Simulation summary

Task: estimate the PBEsol result for Zr6C5 (C2/m).
Answer: bulk modulus 197 GPa

Task: estimate the r2SCAN result for Ta3Mn3Co3AlGa2 (Imm2).
Answer: bulk modulus 231 GPa

Task: estimate the SevenNet-l3i5 (machine-learned potential) result for Cr3MoC2 (Fmm2).
Answer: bulk modulus 288 GPa

Task: estimate the EAM (force field) result for ZrTaCo2Ni2 (Imm2).
Answer: bulk modulus 166 GPa

Q: What does Hartree-Fock give for alpha-magnesium sesquicarbide?
A: The bulk modulus is 94 GPa.
Experimentally, Mg2C3 (β, monoclinic, C2/m) has a bulk modulus of 103 GPa.

Q: What does r2SCAN give for Ca4Ag3Bi (R-3m)?
A: The bulk modulus is 36 GPa.

Q: What does EAM (force field) give for FeCoPt6Ni6 (Cm)?
A: The bulk modulus is 189 GPa.

Task: estimate the MACE-MPA-0 (machine-learned potential) result for Y3ScGa2Se6 (Cm).
Answer: bulk modulus 54 GPa

Task: estimate the PET-OMat-S (machine-learned potential) result for BaMo3Te3 (P63/m).
Answer: bulk modulus 44 GPa

Q: What does PBEsol give for Mg2Cd2HgSeTe4 (C2)?
A: The bulk modulus is 41 GPa.

Task: estimate the r2SCAN result for CoPtNi2Al2 (P4mm).
Answer: bulk modulus 186 GPa

Q: What does PBEsol give for Sr2Ag6Sn (P-3m1)?
A: The bulk modulus is 65 GPa.